Simulation summary

Within DD-RSH-CAM, Ag2 Hg1 S1 Se3 Si1 in Cm, no. 8 is found to have a calculated min. direct gap of 1.429 eV. As measured, Sc2S3 (Fddd) has a band gap of 2.8 eV. Sc2S3 in R-3c was studied in evGW@r2SCAN, where its calculated min. direct gap equals 3.935 eV. Within GLLB-SC, chalcopyrite BeSiN2 in I-42d is found to have a calculated min. direct gap of 6.093 eV. Within M05, Cd2 Hg1 S1 Se2 in Cmc21, no. 36 is found to have a calculated min. direct gap of 2.380 eV.